Simulation summary

formula	system	method	remark	net growth per cycle (GPC) of Rh at 300 °C [atoms/nm²]	net growth per cycle (GPC) of Rh at 400 °C [atoms/nm²]
thermal ALD cycle Rh(CH₂CHCH₂)(CO)₂ / purge / H₂O₂ / purge for Rh on Rh(111)	doses: 10 Pa for 2 s then 100 Pa for 10 s, with 5 s purges	a mean-field microkinetic model on r2SCAN+rVV10//rev-vdW-DF2 (worse than guessing on published processes)	this model missed its lab check; depends on steps whose barriers are unknown; the model has no sink for the precursor's carbon, so any that stays limits growth; the slab's lower magnetic state isn't used; unlimited, CVD-like growth from an endless supply of gas, with solid C favoured	9.7	220